Computed values

surface reaction SiF₂CH₃* → SiFCH₃* + F* on the Ni-terminated δ-Ni₂Si(100) surface (axes b < a < c)
functional: rev-vdW-DF2
remark: not checked against measurements
reaction energy with each species adsorbed separately: 0.58 eV

bare Cu(111) slab, reaction CoCp2 → C10H9Co* + H* (by C-H scission; CoCp2 = bis(cyclopentadienyl)cobalt), lateral cell area: 0.88 nm²
functional: rev-vdW-DF2//r2SCAN+rVV10
remark: not checked against measurements
ΔE_rxn (separated reactants → adsorbed products, surface annealed): -0.85 eV

reaction Ni(CH3N(CH3)CHCH(CH3)O)(dmap)* → Ni(dmap)* + CH3N(CH3)CHCH(CH3)O* on Si-terminated NiSi2(111), dmap: 1-dimethylamino-2-propoxide
functional: RPBE//rev-vdW-DF2
remark: this method puts whole depositions too far uphill
reaction energy with each species adsorbed separately: -1.69 eV

*CH₃NCH₂ → *CH₃NCH + *H on the Al/Ni-terminated NiAl(110) facet
functional: RPBE//rev-vdW-DF2
remark: not checked against measurements
reaction energy with each species adsorbed separately: -0.05 eV

clean a-HfO₂, etch step *OH + *OH → *O + H2O(g) (H2O forming from OH and a neighbouring OH; once the site has reacted with 2 HBr), lateral cell area of 1.19 nm²
functional: rev-vdW-DF2//r2SCAN+rVV10
remark: not checked against measurements; one patch of a glass that a learned potential made; the initial surface may have a lower form
energy change of reaction through to fully separated products: 1.57 eV
ΔE to the adsorbed final state, prior to desorption: 0.48 eV

cleavage of adsorbed SiFI into adsorbed SiF and one I adatom on the Si-terminated (021) face of TiSi₂ in the C49 structure (lattice constants ordered a < c < b)
functional: optB88-vdW//rev-vdW-DF2
remark: not checked against measurements
reaction energy with each species adsorbed separately: -0.64 eV

Mo(OH)* → MoO* + H* on the Si-terminated Mo₃Si(110) surface
functional: r2SCAN+rVV10//rev-vdW-DF2
remark: this method puts whole depositions too far uphill
reaction energy with each species adsorbed separately: -0.01 eV

Ru (10-10) surface, no adsorbates, etch step ClF3(g) → Cl (on 2 Ru) + F (on 1 Ru) + 2 F (each on 2 Ru) (ClF3 breaking its Cl-F bond), lateral cell area of 0.92 nm²
functional: RPBE//r2SCAN+rVV10
remark: not checked against measurements; its electronic state is in doubt; r2SCAN+rVV10's magnetism here may be an artefact
energy change from the separated reactants to the product: -8.75 eV

otherwise hydrogen-terminated Si(001)-2×1 surface, reaction SnCl2(g) → SnCl2* (addition to dangling bonds; the Sn atom bridges the two sites) at the two atoms of one dimer (bare Si and bare Si), periodic cell with a 2.36 nm² cross section
functional: HSE06-D3(BJ)//r2SCAN+rVV10
remark: not checked against measurements
relative energy of the product (non-interacting reactants taken as zero): -1.65 eV

CH₂C(O)CHC(CH₂)O* + O* → CH₂C(O)CHC(CH)O* + OH* on Rh(111)
functional: optB88-vdW//rev-vdW-DF2
remark: not checked against measurements
reaction energy with each species adsorbed separately: 0.88 eV

splitting of adsorbed Ta(NH)Cl into adsorbed TaNCl and one hydrogen adatom on the nitrogen-terminated (10-11) plane of epsilon-phase TaN
functional: r2SCAN+rVV10//rev-vdW-DF2
remark: this method puts whole depositions too far uphill
reaction energy with each species adsorbed separately: -0.70 eV

Mo(110) with 0.9 Cl per nm² on its terrace, etch step *MoOCl2 + *Cl → MoOCl3(g) (the Mo is an adatom, and takes Cl from the terrace), 1.12 nm² cell
functional: r2SCAN+rVV10
remark: not checked against measurements; a structure isn't fully relaxed
reaction energy to the adsorbed product in its lowest form found: 0.59 eV

non-crystalline Al₂O₃ with 7.2 surface OH groups per square nanometer, reaction [C2H5O]* + MoOCl4 → Cl* + [C2H5O]MoOCl3 at a full inhibitor layer of ethanol (bound by EtOH + OH* → C2H5O* + H2O; 5.4 per nm²), less one molecule per cell,, lateral cell area: 1.11 nm²
functional: rev-vdW-DF2//r2SCAN+rVV10
remark: not checked against measurements; one patch of a glass that a learned potential made; the slab has a lower form
reaction energy including product desorption, relative to the separated reactants: 0.48 eV

non-crystalline TiO₂ with 4.1 surface OH groups per square nanometer, reaction [C2H3O2]* + Ru(tmm)(CO)3 → [C2H3O2]Ru(tmm)(CO)2* + CO (Ru(tmm)(CO)3 = tricarbonyl(trimethylenemethane)ruthenium) at a full inhibitor layer of acetic acid (bound by AcOH + OH* → C2H3O2* + H2O; 4.1 per nm²), less one molecule per cell,, lateral cell area: 1.46 nm²
functional: ωB97M-V//r2SCAN+rVV10
remark: not checked against measurements; its electronic state is in doubt; one patch of a glass that a learned potential made
reaction energy including product desorption, relative to the separated reactants: 0.71 eV

amorphous SiO2 with 4.1 OH per nm², reaction O-H* + Ru(cymene)(chd) → O-Ru(chd)(cymene·H)* (Ru(cymene)(chd) = (1,3-cyclohexadiene)(p-cymene)ruthenium) at a full inhibitor layer of bis(dimethylamino)dimethylsilane (bound by SiMe2(NMe2)2 + H* → SiC4H12N* + C2H7N; 2.1 per nm²), 1.45 nm² cell
functional: r2SCAN+rVV10
remark: not checked against measurements; one patch of a glass that a learned potential made; the slab has a lower form
ΔE_rxn (separated reactants → adsorbed products): 0.94 eV

the reaction cyclo[C(CCH2)CCHCHCH]* → cyclo[C(CCH)CCHCHCH]* + H* on Ni/Si-terminated NiSi(111)
functional: RPBE//rev-vdW-DF2
remark: not checked against measurements
reaction energy with each species adsorbed separately: -0.46 eV

bare W(110) slab, reaction ZrCl4 → ZrCl3* + Cl* at a full inhibitor layer of butanethiol (bound by BuSH → C4H9* + S* + ½ H2; 2.7 per nm²), lateral cell area: 1.48 nm²
functional: rev-vdW-DF2//r2SCAN+rVV10
remark: not checked against measurements; the inhibitors move aside, over an unknown barrier
ΔE_rxn (separated reactants → adsorbed products): -0.77 eV

H atom transfer from adsorbed SiHOH to the Si-terminated (112) surface of tetragonal WSi₂, leaving SiOH*
functional: rev-vdW-DF2
remark: not checked against measurements
reaction energy with each species adsorbed separately: -0.13 eV

*IrCl₂ → *IrCl + *Cl on the Al/Ir-terminated IrAl(110) facet
functional: RPBE//rev-vdW-DF2
remark: this method puts whole depositions too far uphill
reaction energy with each species adsorbed separately: -0.18 eV

the reaction Mo(NH3)I* → Mo(NH3)* + I* on Mo/N-terminated β-Mo2N(001)
functional: rev-vdW-DF2
remark: this method puts whole depositions too far uphill
reaction energy with each species adsorbed separately: -0.23 eV

the reaction cyclo[C(CF3)CHC(CF3)OSiO]* → SiOC(CF3)(CHC(CF3)(O))* on Ir(211)
functional: optB88-vdW//rev-vdW-DF2
remark: not checked against measurements
reaction energy with each species adsorbed separately: 0.05 eV

non-crystalline InGaZnO₄ with 6.9 surface OH groups per square nanometer, reaction OH* + BuSH → SBu* + H2O (BuSH = butanethiol), lateral cell area: 1.16 nm²
functional: r2SCAN+rVV10
remark: not checked against measurements; one patch of a glass that a learned potential made; the slab has a lower form
ΔE_rxn (separated reactants → adsorbed products): -0.78 eV
reaction energy including product desorption, relative to the separated reactants: -0.42 eV
product desorption energy: 0.36 eV

clean TiN (100) facet, reaction [C2H5O]* + Mo(PhEt)2 → [C2H5O]Mo(PhEt)* + PhEt (Mo(PhEt)2 = bis(ethylbenzene)molybdenum) at a full inhibitor layer of ethanol (bound by EtOH → C2H5O* + ½ H2; 6.7 per nm²), less one molecule per cell,, lateral cell area: 1.78 nm²
functional: rev-vdW-DF2//r2SCAN+rVV10
remark: not checked against measurements; the separated products may be too high
reaction energy including product desorption, relative to the separated reactants: 1.66 eV

Al(CH₃)Cl₂* → Al(CH₃)Cl* + Cl* on the Al-terminated RuAl(100) surface
functional: RPBE//rev-vdW-DF2
remark: this method puts whole depositions too far uphill
reaction energy with each species adsorbed separately: 0.32 eV